Zn_5 cluster on W(110) with a 1/2 ML (2×1) O overlayer in threefold hollows, most stable isomer not lying flat on the surface by r²SCAN+rVV10 -> shortest Zn-Zn distance in the cluster 2.41 Å, minimum distance to surface O atoms 2.12 Å, Σq_Bader over the cluster atoms 0.81 e, net Hirshfeld spin moment of the cluster 0.0 μ_B, cluster adhesion energy referenced to the unrelaxed gas-phase cluster in its supported shape (positive means bound) 5.88 eV